First-principles data

Nb₂ZrSi₂C₅ (P3m1, trigonal) by AM05 -> DOS near EF (about ±0.4 eV) 0.301 states/eV per atom
BiAg₄In₂Sb (Amm2, orthorhombic) by HSE06 -> calculated energy gap 0.00 eV
Ni₄NbTa₃ (I4mm, tetragonal) by MACE-MPA-0 (machine-learned potential) -> enthalpy of formation -0.21 eV atom⁻¹
NbTi₂B₄ (010) surface (Immm, orthorhombic), 8.1 Å thick by HSE12+SOC -> calculated energy gap 0.00 eV
Tl₂RbCsI₄ (P2/m, monoclinic) by GW (G₀W₀@r²SCAN) -> calculated largest energy gap near the Fermi level 4.687 eV, calculated HOMO-LUMO gap 4.687 eV
ZrSnSiGeO8 (I-4m2) by HSE06 -> Voigt–Reuss–Hill shear modulus 92.95 GPa, VRH Young's modulus 243.2 GPa, elastic constant C11 366.5 GPa, elastic constant C12 67.21 GPa, elastic constant C13 152.3 GPa, elastic constant C33 471.5 GPa
B₂NP (Pmn2₁, orthorhombic) by r²SCAN+D3(BJ)-ATM -> enthalpy of formation -0.38 eV atom⁻¹
ZnAg₂La (R-3m, rhombohedral) by PET-OMAD-S (machine-learned potential) (remark: without LO-TO splitting) -> highest optical phonon frequency at Γ 154 cm-1